Computed values

According to rVV10, monoclinic VZrHfTe$_{6}$ (Cm, monoclinic) (AFM, alternating (001) planes) has a volume of 30 Å³ per atom.

At the PBEsol+DMFT level, hexagonal tricobalt nitride (P6$_{3}$22, hexagonal) ((10-10) biaxial strain, ε$_{∥}$ = +1.6%, ε$_{⊥}$ = 0) shows a largest lasting moment of a d shell in the paramagnet of 0.574 μB, a largest instantaneous moment of a d shell of 1.575 μB and a mass enhancement of the quasiparticles of 2.154.

According to SOGGA, tetragonal Ag$_{2}$AuS$_{2}$ (I4/mmm, tetragonal) has a density of states within about 0.2 eV of the Fermi level of 0.205 states/eV per atom.

At the rMS-RPBEl level, monoclinic BaAs$_{3}$ (P2$_{1}$/c, monoclinic) shows an onset of strong absorption (10 per μm) of 1.628 eV, a reflectance at 589 nm of 42.24 %, a refractive index at 589 nm of 4.225, an extinction coefficient at 589 nm of 1.399, a refractive index at 193 nm of 1.276 and an extinction coefficient at 193 nm of 2.312.

At the sX-LDA level, LiCd2AlSe4 (I-4) shows a volume of 25 Å³ per atom.

At the r2SCAN level, tetragonal InCd$_{2}$AgS$_{4}$ (I-42m, tetragonal) shows a volume of 25 Å³ per atom.

At the r2SCAN level, triclinic InHg$_{2}$AgSe$_{4}$ (P1, triclinic) shows a computed band gap of 0.0 eV.

At the r2SCAN level, tetragonal VTi$_{4}$Ge$_{3}$ (I4/mcm, tetragonal) ([110] axis strained by +2.4%, remaining dimensions unchanged) shows a density of states within about 0.4 eV of the Fermi level of 0.804 states/eV per atom, an energy relative to the unstrained cell of 8.059 meV/atom and a uniaxial stress, positive in tension of 7.088 GPa.

At the r2SCAN level, orthorhombic Al$_{4}$SiO$_{4}$ (Cmc2$_{1}$, orthorhombic) shows an electron effective mass of 0.36 electron masses.

According to MACE-MPA-0 (machine-learned potential), Zn₆SSeTe₄ (Cm, no. 8) has a shear modulus (Hill average) of 12.77 GPa, a Young's modulus (Hill average) of 32.16 GPa, a Poisson's ratio (Hill average) of 0.259, a longitudinal speed of sound in a polycrystal of 2.820 km/s, a transverse speed of sound in a polycrystal of 1.608 km/s and an elastic Debye temperature of 174.4 K.

At the HSE06 level, monoclinic Al$_{5}$Rh$_{2}$Ti (Cm, monoclinic) (cell parameters taken from TiNi$_{2}$Al$_{5}$) shows a density of states within about 0.2 eV of the Fermi level of 0.383 states/eV per atom.

At the r2SCANh level, alpha-dimagnesium tricarbide (biaxial ε$_{∥}$ = -2%, (001) plane) shows a computed smallest direct gap of 3.858 eV.